Calculated properties

Task: estimate the r²SCAN+rVV10 on rev-vdW-DF2 geometries result for an ordered monolayer of the silanetriol C6H7F9O3Si (O-H* + R-Si(OH)3 → O-Si(OH)2R* + H2O, R = 1H,1H,2H,2H-perfluorohexyl) on hydroxylated α-quartz SiO2(0001) (9.7 geminal silanols/nm²) (surface density 2.44 molecules per nm², 1 in each cell) (remark: this kind of calculation missed its lab check; such changes were mostly too negative; the silanes aren't cross-linked).
Answer: coating-induced vacuum level shift without band bending 1.03 eV

Q: What does HSE06 on r²SCAN geometries give for an O atom (bonded to 2 In and 2 Zn; 3.18 Å from the defect) at interstitial H (charge +1; as a hydroxyl; nearest metals In at 2.6 Å, Zn at 2.7 Å, In at 2.8 Å, Ga at 3.0 Å and In at 3.1 Å) in InGaZnO4 (amorphous, low density, 5.53 g/cm³) (remark: such values missed their lab check; a learned potential made the glass)?
A: The electric quadrupole coupling constant C_Q of the O-17 nucleus is 1.42 MHz.